We ran r2SCAN+rVV10 on the reaction Ge-Se + CH3OH → Ge-OCH3 + H-Se of one molecule with one Ge-Se bond in amorphous GeSe (at one 2.4 Å bond picked as typical, with the attacked Ge bonded to 2 Se and 2 Ge, and the leaving Se to 2 Ge at an angle of 96° to the bond) (remark: a learned potential made the glass; the search may have missed a lower form) and found that its zero-point correction to the reaction energy (from the free gas and the empty glass) is -0.07 eV. When the reaction Hf(NMe2)4 → Hf(NMe2)3* + NMe2* (dissociative adsorption) on rutile-SnO2(110), adsorbate-free (surface supercell of 1.29 nm²) is calculated with r2SCAN+rVV10 (remark: other bonds change too; sensitive to the slab's thickness), the zero-point correction to the reaction energy (from the separated reactants to the product) is -0.01 eV. When the reaction NH2(g) + H* → NH3(g) (abstraction by a radical) at a surface In atom on H-covered InN(0001) surface (fractional H surface coverage 0.75, slab supercell with 1.30 nm² surface area per side) is calculated with r2SCAN+rVV10 (remark: its electronic state is in doubt), the zero-point correction to the reaction energy (from the separated reactants to the separated products) is 0.25 eV. When the etch step (*Ge)3GeH + H(g) → (*Ge)2GeH2 + *Ge• (H• breaking the Ge-Ge back bond) on H/Ge(111) at a coverage of one H on every top-layer Ge atom (in-plane cell area of 1.25 nm²) is calculated with r2SCAN+rVV10, the zero-point correction to the reaction energy (from the separated reactants to the product) is 0.18 eV. We ran r2SCAN+rVV10 on the reaction Si-H + H2 → Si-H + H2 of one molecule with one Si-H bond in amorphous hydrogenated silicon carbonitride (a-SiCN:H) containing 21 at.% hydrogen (Si46N32C26H28 model) (for a single 1.46 Å bond picked because its product lies low, with 1 H, 2 N and 1 C on the attacked Si and 1 Si on the leaving H) (remark: the glass is a bond-switching model; this glass's gap and easiest reactions may be those of defects; an exchange, so it measures only a rearrangement of the glass) and found that its zero-point correction to the reaction energy (from the free gas and the empty glass, with the by-product removed to the gas) is 0.00 eV. We ran r2SCAN+rVV10 on the etch step *YF + HCl(g) → *YF-Cl + H (on 1 O), where Cl is shared with Y and Y (HCl splitting its H-Cl bond) on fluorine-modified bixbyite Y2O3(111) with bridging fluorine at an areal density of 3.1 atoms/nm² (at a site with one Y that starts bonded to O at 2.21, O at 2.27, O at 2.30, O at 2.32, O at 2.34 and F at 2.40 Å, 1.94 nm² cell) and found that its zero-point correction to the reaction energy (from the separated reactants to the product) is 0.16 eV. When the ligand transfer F* + SiCl(CH3)3 → Cl* + SiF(CH3)3, which hands Cl to a top Li atom (originally bonded to 5 F) on (100)-oriented LiF surface (cell area 1.18 nm²) is calculated with r2SCAN+rVV10 (remark: the product has a lower form), the zero-point correction to the reaction energy (from the separated reactants to the separated products) is 0.04 eV. We ran r2SCAN+rVV10 on the reaction Si-H + H2S → Si-SH + H2 of one molecule with one Si-H bond in H12Si108 model of a-Si:H with 10% H (typical single bond, r = 1.49 Å, attacked Si (1 H, 3 Si), leaving H (1 Si)) (remark: a learned potential made the glass; some cells of the glass have a lower form) and found that its zero-point correction to the reaction energy (from the free gas and the empty glass, with the by-product removed to the gas) is -0.07 eV. We ran r2SCAN+rVV10 on the ligand transfer F* + AlCl(CH3)2 → CH3* + AlFCl(CH3), which hands CH3 to a top Al atom (originally bonded to 6 F; already with 1 CH3 in place of as many F) on (01-12) surface of α-AlF3 at its hexacoordinate site (cell area 1.92 nm²) (remark: the product has a lower form) and found that its zero-point correction to the reaction energy (from the separated reactants to the separated products) is 0.00 eV. We ran r2SCAN+rVV10 on the reaction SiCl3* → SiCl2* + Cl* (further dissociation; following Si2Cl6 → SiCl3* + SiCl3*; the grafted Si is bonded to one O of the surface; SiCl3 = trichlorosilyl) on bare ZrO2(-111) in the monoclinic phase (surface supercell of 1.33 nm²) and found that its zero-point correction to the reaction energy is 0.03 eV. We ran r2SCAN+rVV10 on the etch step *Al + *NH + HF(g) + HF(g) → *Al-F + *NH-H + HF(g) (HF splitting its H-F bond over Al and NH, with a second HF as the proton's relay) on OH/H-terminated AlN(10-10) (one OH per surface Al, one H per surface N) (in-plane cell area of 0.93 nm²) (remark: other bonds change too; the surface is metastable, as it has a lower form) and found that its zero-point correction to the reaction energy (from the separated reactants to the separated products) is 0.12 eV. When the ligand transfer F* + TiCl4 → Cl* + TiFCl3, which hands Cl to a top Sc atom (originally bonded to 5 F; already with 1 Cl in place of as many F) on 5-fold site on the ScF3(100) surface (cell area 1.62 nm²) is calculated with r2SCAN+rVV10 (remark: other bonds change too), the zero-point correction to the reaction energy (from the separated reactants to the separated products) is 0.01 eV. When the etch step (*N)2Si(OH)2 + H2O(g) → (*N)Si(OH)3 + *NH (H2O breaking the Si-N back bond; once the site has reacted with 1 H2O) on amorphous Si3N4 slab bearing 4.3 NH2 and 4.3 NH per square nanometer of surface (reacting Si: initial d(Si-O) = 1.65, 1.66 Å, d(Si-N) = 1.74, 1.74 Å, 1.74 Å bond broken, 1.16 nm² supercell) is calculated with r2SCAN+rVV10 (remark: its edge-sharing tetrahedra may be unusually reactive; one patch of a glass that a learned potential made; one site of one small amorphous model; the surface is metastable, as it has a lower form), the zero-point correction to the reaction energy (from the separated reactants to the product) is 0.14 eV. When the ligand transfer F* + TiCl4 → Cl* + TiFCl3, which hands Cl to a top Ga atom (originally bonded to 5 F) on amorphous GaF3 (a-GaF3) (cell area 1.39 nm²) is calculated with r2SCAN+rVV10 (remark: one site of one small amorphous model), the zero-point correction to the reaction energy (from the separated reactants to the separated products) is 0.00 eV.